Simulation summary

We ran BEEF-vdW on rev-vdW-DF2 geometries on an ordered monolayer of the silanetriol C11H26O4Si (O-H* + R-Si(OH)3 → O-Si(OH)2R* + H2O, R = 11-hydroxyundecyl) on 4H-SiC(0001), with one OH on each top Si atom (3.49 molecules per nm², 2 per cell) (remark: not checked against measurements; on the hexagonally stacked one of this polytype's two terraces; the silanes aren't cross-linked) and found that its reaction energy per molecule relative to the uncoated surface and gas-phase molecules (negative = favorable) is -0.76 eV. We ran ωB97M-V/SMD//B3LYP-D4 on the Zr(OH)3(OZr(OH)3) → Zr(OH)3(OC(O)(CH3)) step in water (CH3COOH consumed, Zr(OH)4 produced) (undissociated molecules at 1 mol/L in pure water, no explicit solvent) (remark: checked against only a few measurements) and found that its reaction Gibbs energy ΔrG at 25 °C is 8.8 kJ mol⁻¹ and its electronic reaction energy is 25.6 kJ mol⁻¹. We ran ωB97M-V/SMD//B3LYP-D4 on the aqueous oxidation of the Ge-Si bond of GeH2-Si on an edge of a ten-atom cage cut from silicon and capped with H, as on a (100) face, with Si elsewhere (a cluster model of SiGe) by H2O2 (3 further explicit waters, etchant at 1 mol/L, multistep oxidation) (remark: this method missed its lab check; in ωB97M-V/SMD it lies below a neighboring minimum, so is no barrier from that side) and found that its ΔG(separated reactants → TS1) for Si-O formation with 2 H transfers at 25 °C is 97.1 kJ mol⁻¹. We ran BEEF-vdW on rev-vdW-DF2 geometries on an ordered monolayer of the carboxylic acid C5H10O2 (R-COOH → RCOO* + ½ H2, R = butyl) on clean Cu(110) (remark: this kind of calculation missed its lab check) and found that its grafting density giving the lowest per-molecule energy (of 3.72, 4.46 and 5.58) is 4.46 molecules/nm². We ran rev-vdW-DF2 on gaseous Al(C7H9N)Cl3 (C7H9N has SMILES Cc1cncc(C)c1) (from the crystal with space group P-1, 2 formula units per primitive cell, hypothetical packing copied from the Ga analogue) and found that its lowest harmonic wavenumber is 1 cm-1. We ran r²SCAN on an O vacancy holding one H (charge 0; as H on metal; the missing O was bonded to 2 In and 2 Zn; nearest metals Zn at 1.8 Å, In at 2.1 Å, Zn at 2.5 Å, In at 2.5 Å and Zn at 3.7 Å) in a-In–Ga–Zn–O with cation ratio In:Ga:Zn = 3:1:1 (remark: not checked against measurements; a learned potential made the glass; it may ionize in a larger cell; this form is never the stable one in HSE06) and found that its rms width of the whole ESR spectrum from In, Ga and H hyperfine coupling is 146.5 mT, its standard deviation of the complete electron paramagnetic resonance line shape from hyperfine coupling to all indium, gallium and hydrogen nuclei but the single largest contributor is 26.5 mT and its participation ratio (PR) of the spin density as a fraction of a roughly 170-atom cell is 0.025. We ran LAK on r²SCAN geometries on a Zn atom (bonded to 4 O; 2.59 Å from the defect) at interstitial H (charge -1; as a hydroxyl; nearest metals Ga at 2.4 Å, Zn at 2.5 Å, Zn at 2.6 Å, Zn at 2.6 Å and Ga at 2.7 Å) in amorphous ternary oxide containing gallium and zinc in a mole ratio of 2 to 1 (remark: such values missed their lab check; a learned potential made the glass; metals trap two of the electrons; includes a lasting rearrangement of the glass) and found that its nuclear quadrupole coupling constant C_Q of ⁶⁷Zn is -15.8 MHz. When the nitrogen–tungsten complex (N_S–W_Mo) in 2H-molybdenum disulfide (P6_3/mmc) (2H polytype, at the measured lattice, charge -1, Cs symmetry, local vibrational mode: the highest of 4) is calculated with r²SCAN, the harmonic ¹⁴N → ¹⁵N isotope shift for the defect N atom is -18.4 cm-1. We ran r²SCAN+rVV10 on lanthanum-doped tetragonal HfO2 (P42/nmc) with a dopant cation fraction of 12.5%, compensating oxygen vacancies at a site fraction of 3.12% and the dopants filling neighboring cation planes one by one along the polar phase's c direction (stress-free, Hf28La4O62 cell) (remark: the tetragonal cell is distorted, and is tetragonal only on average) and found that its effective CN of La is 7.3, its mean interatomic distance from La to its bonded neighbors is 2.438 Å, its effective CN of Hf is 6.5, its mean interatomic distance from Hf to its bonded neighbors is 2.131 Å, its effective CN of O is 3.2 and its mean interatomic distance from O to its bonded neighbors is 2.146 Å. We ran DD-PBE0 on HSE06 geometries on the hafnium–lithium complex (Hf_Ga–Li_Ga) in β-gallium oxide (charge 0, spin 1/2, on the Ga site with 6 O at a mean 2.00 Å and the Ga site with 6 O at a mean 2.00 Å, about C1 symmetry, nucleus: O with 2 Ga at 1.90 to 2.06 Å and 1 Li at 2.13 Å, with the most spin) and found that its ¹⁷O Fermi contact term is -52.0 MHz, its uniaxial hyperfine constant b of the oxygen-17 nucleus (A∥ = a + 2b) is -133 MHz, its electric quadrupole interaction constant eQV_zz/h of O-17 is -14.6 MHz and its N↑ − N↓ in the atom's Voronoi cell is 0.904 electrons. We ran rev-vdW-DF2 on an ordered monolayer of the carboxylic acid C12H24O3 (R-COOH → RCOO* + ½ H2, R = 11-hydroxyundecyl) on clean Al(111) (4.84 molecules per nm², 1 per cell) (remark: this kind of calculation missed its lab check; such changes were mostly too negative; a thicker slab binds a little more weakly; its size may be too small, as electrons may leak into the layer) and found that its change in work function after coating (Δφ) is -2.46 eV. We ran rev-vdW-DF2 on the reaction Ru(EtCp)(dmpd)* + O* → Ru(dmpd)* + cyclo[C(CH2CH3)CHCH(O)CHCH]* on Ru(10-11) (dmpd: 2,4-dimethylpentadienyl) (remark: this method puts whole depositions too far uphill) and found that its ΔE_rxn (species adsorbed separately) is -2.24 eV.